MnNi2Zn (Fm-3m); r²SCAN+rVV10; total magnetic moment per atom: 1.25 Bohr magnetons per atom
Ti3RuZn2, thin film exposing the (101) face, roughly 9 Å in thickness, a {310} face of the cubic parent, outermost titanium substituted with zirconium; HSE06; total magnetic moment per atom: 0.16 Bohr magnetons per atom
Mn2Zn5, thin film exposing the (001) face, thickness ≈ 10 Å, indexed as {11-23} in the underlying hexagonal cell, Cr substituted for the outermost Mn; r2SCAN; total magnetic moment per atom: 1.11 Bohr magnetons per atom
Fe2Pd8Ag, thin film exposing the (100) face, roughly 13 angstroms thick, using the ordered phase's crystallographic axes, outermost iron atoms replaced by nickel; PBEsol; total magnetic moment per atom: 0.56 Bohr magnetons per atom
GdRu4Sn6 (I-42m, no. 121); HISS; total magnetic moment per atom: 0.55 Bohr magnetons per atom
Hf3VN4 (Pm-3m); LDA (remark: not the ground state); total magnetic moment per atom: 0.20 Bohr magnetons per atom
C38-type manganese aluminum germanide; LDA; total magnetic moment per atom: 0.74 Bohr magnetons per atom [experiment: saturation moment per atom = 0.567 μB (Cu2Sb type)]
Li2TlMnBr6 (P-1, no. 2), (100) facet, 15.6 Å thin film; HSEsol; total magnetic moment per atom: 0.40 Bohr magnetons per atom